We ran DFT-HSE06 on an O vacancy near the interface of GeO2 on Ge(111) (4.7 Å into the amorphous GeO2 from interface 1, at a site bonded to 2 Ge) (remark: one site in one model; one charge is only metastable; this method missed its lab check) and found that its defect level (+2/0) above EV of a-GeO2 is 2.52 eV, its depth of the (+2/0) defect level below the conduction band edge of amorphous GeO2 is 2.67 eV, its E(+1/0) − EV, with EV of Ge is -1.65 eV, its energy from the +1/0 defect level up to the conduction band minimum of germanium is 2.32 eV, its defect level (+1/0) above EV of a-GeO2 is 1.78 eV and its depth of the (+1/0) defect level below the conduction band edge of amorphous GeO2 is 3.40 eV.